{"formula": "orthorhombic platinum lead telluride Pt3Pb2Te2", "sg": "Pmmn", "xc": "r2SCAN+rVV10", "shear modulus [GPa]": 20, "Young's modulus [GPa]": 52}
{"formula": "tetragonal Fe-Ir compound Fe5Ir3", "sg": "P4/mmm", "xc": "r2SCAN meta-GGA", "shear modulus [GPa]": 114, "Young's modulus [GPa]": 295}
{"formula": "orthorhombic strontium indium oxide Sr7In3O2", "sg": "Cmmm", "xc": "r2SCAN meta-GGA", "shear modulus [GPa]": 27, "Young's modulus [GPa]": 67}
{"formula": "monoclinic MgGe(PO4)2", "sg": "C2/m", "xc": "r2SCAN meta-GGA", "shear modulus [GPa]": 79, "Young's modulus [GPa]": 187}
{"formula": "rhombohedral Fe-Co compound FeCo6", "sg": "R-3", "xc": "r2SCAN meta-GGA", "shear modulus [GPa]": 82, "Young's modulus [GPa]": 218}
{"formula": "orthorhombic magnesium cobalt boride Mg2Co5B4", "sg": "Fmmm", "xc": "r2SCAN meta-GGA", "shear modulus [GPa]": 102, "Young's modulus [GPa]": 258}
{"formula": "tetragonal calcium nickel arsenide Ca5Ni2As", "sg": "I4/mcm", "xc": "r2SCAN meta-GGA", "shear modulus [GPa]": 22, "Young's modulus [GPa]": 56}
{"formula": "tetragonal niobium selenide Nb5Se4", "sg": "I4/m", "xc": "r2SCAN meta-GGA", "shear modulus [GPa]": 54, "Young's modulus [GPa]": 141}
{"formula": "hexagonal scandium aluminum nitride Sc3AlN2", "sg": "P63/mmc", "xc": "r2SCAN meta-GGA", "shear modulus [GPa]": 100, "Young's modulus [GPa]": 241}
{"formula": "orthorhombic Sc5Ge2Te2", "sg": "Cmce", "xc": "r2SCAN+rVV10", "shear modulus [GPa]": 47, "Young's modulus [GPa]": 116}
{"formula": "hexagonal La2Si3O9", "sg": "P63/m", "xc": "r2SCAN meta-GGA", "shear modulus [GPa]": 32, "Young's modulus [GPa]": 81}
{"formula": "orthorhombic yttrium indium telluride Y4InTe3", "sg": "Cmmm", "xc": "r2SCAN+rVV10", "shear modulus [GPa]": 32, "Young's modulus [GPa]": 82}
{"formula": "monoclinic lanthanum tin telluride La2SnTe", "sg": "C2/c", "xc": "r2SCAN+rVV10", "shear modulus [GPa]": 29, "Young's modulus [GPa]": 73}
{"formula": "Mo2CrIr5", "sg": "Amm2", "xc": "r2SCAN meta-GGA", "shear modulus [GPa]": 185, "Young's modulus [GPa]": 464}
{"formula": "cubic Ti-Mo-Ir compound Ti2MoIr", "sg": "Fm-3m", "xc": "r2SCAN meta-GGA", "shear modulus [GPa]": 92, "Young's modulus [GPa]": 242}
{"formula": "monoclinic ScGeTe3", "sg": "P21/m", "xc": "r2SCAN+rVV10", "shear modulus [GPa]": 10, "Young's modulus [GPa]": 28}
{"formula": "chalcopyrite silver indium telluride", "xc": "r2SCAN meta-GGA", "shear modulus [GPa]": 14, "Young's modulus [GPa]": 38}
{"formula": "orthorhombic Sc3SeS2", "sg": "Immm", "xc": "DFT (PBEsol)", "shear modulus [GPa]": 54, "Young's modulus [GPa]": 138}
{"formula": "tetragonal vanadium boride V2B", "sg": "I4/mcm", "xc": "r2SCAN meta-GGA", "shear modulus [GPa]": 208, "Young's modulus [GPa]": 490}
{"formula": "orthorhombic Pr-Ag-Zn compound PrAgZn", "sg": "Imm2", "xc": "r2SCAN meta-GGA", "shear modulus [GPa]": 16, "Young's modulus [GPa]": 45}
{"formula": "cubic barium strontium molybdenum oxide BaSrMo2O6", "sg": "Fm-3m", "xc": "r2SCAN meta-GGA", "shear modulus [GPa]": 93, "Young's modulus [GPa]": 239}
{"formula": "MoZn7", "sg": "Fm-3m", "xc": "r2SCAN meta-GGA", "shear modulus [GPa]": 51, "Young's modulus [GPa]": 135}
{"formula": "trigonal Ba2Sr3CaMg2Si4O16", "sg": "P3m1", "xc": "r2SCAN meta-GGA", "shear modulus [GPa]": 66, "Young's modulus [GPa]": 165}
{"formula": "tetragonal barium palladium arsenide BaPd2As2", "sg": "P4/mmm", "xc": "r2SCAN meta-GGA", "shear modulus [GPa]": 29, "Young's modulus [GPa]": 76}
{"formula": "Mn3(BO3)2", "sg": "Pnnm", "xc": "r2SCAN+U", "shear modulus [GPa]": 54, "Young's modulus [GPa]": 142}
{"formula": "Zn2Mo3O8", "sg": "P63mc", "xc": "r2SCAN+U", "shear modulus [GPa]": 75, "Young's modulus [GPa]": 200}
{"formula": "monoclinic silver gold selenide AgAuSe", "sg": "C2/m", "xc": "r2SCAN meta-GGA", "shear modulus [GPa]": 14, "Young's modulus [GPa]": 37}
{"formula": "orthorhombic potassium tetrahydridozincate (K2ZnH4)", "sg": "Pnma", "xc": "r2SCAN meta-GGA", "shear modulus [GPa]": 13, "Young's modulus [GPa]": 32}
{"formula": "triclinic bismuth zirconium oxide BiZrO4", "sg": "P-1", "xc": "r2SCAN meta-GGA", "shear modulus [GPa]": 43, "Young's modulus [GPa]": 114}
{"formula": "pyrochlore cadmium pyrotantalate", "xc": "r2SCAN meta-GGA", "shear modulus [GPa]": 94, "Young's modulus [GPa]": 239}
{"formula": "ZnTi4N3", "sg": "P63/mmc", "xc": "r2SCAN meta-GGA", "shear modulus [GPa]": 124.9, "Young's modulus [GPa]": 310}
{"formula": "hexagonal barium niobium oxide Ba4Nb2O9", "sg": "P-6", "xc": "r2SCAN meta-GGA", "shear modulus [GPa]": 34, "Young's modulus [GPa]": 90}